Computed values

SrLa2Cu3Ag3 (P-62m)
functional: PET-OMAD-S (machine-learned potential)
remark: doubtful: it relaxed to a cell whose proportions differ from the given one's by over 8%
polycrystalline shear wave velocity: 1.558 km/s
Debye temperature from elastic constants: 186.2 K

monoclinic NaMg2AlSe3S (#8)
functional: DFT-PBEsol
polycrystalline shear wave velocity: 1.976 km/s
Debye temperature from elastic constants: 226.2 K

monoclinic MgAg2SiTe2S2 (#5)
functional: DFT-PBEsol
polycrystalline shear wave velocity: 1.743 km/s
Debye temperature from elastic constants: 199.4 K

triclinic Zn12SiGe5O24 (#1)
functional: rigid-ion Morse (force field)
remark: doubtful: the cell isn't fully relaxed
polycrystalline shear wave velocity: 2.649 km/s
Debye temperature from elastic constants: 377.9 K

La3Au3As2PH3 (R3)
functional: DFT-r2SCAN
polycrystalline shear wave velocity: 2.288 km/s
Debye temperature from elastic constants: 286.7 K

orthorhombic Fe6Co6NiPd (#38)
functional: EAM (force field)
polycrystalline shear wave velocity: 2.639 km/s
Debye temperature from elastic constants: 390.2 K

orthorhombic Mg8Ru4Al3In (#44)
functional: PET-OMat-S (machine-learned potential)
polycrystalline shear wave velocity: 2.709 km/s
Debye temperature from elastic constants: 342.8 K

Ru3Pd3Al5Ga (Cmm2)
functional: PET-OMAD-S (machine-learned potential)
polycrystalline shear wave velocity: 3.230 km/s
Debye temperature from elastic constants: 450.0 K

tetragonal CrPd2Au (#123)
functional: DFT-PBEsol
polycrystalline shear wave velocity: 2.438 km/s
Debye temperature from elastic constants: 330.7 K

monoclinic SnPb3O8 (#6)
functional: MACE-MPA-0 (machine-learned potential)
polycrystalline shear wave velocity: 2.095 km/s
Debye temperature from elastic constants: 293.6 K

PtPd4Ag2Au2 (Immm)
functional: EAM (force field)
polycrystalline shear wave velocity: 1.690 km/s
Debye temperature from elastic constants: 227.3 K

Ti3CrN4 (R-3m)
functional: DFT-PBEsol
polycrystalline shear wave velocity: 5.782 km/s
Debye temperature from elastic constants: 915.0 K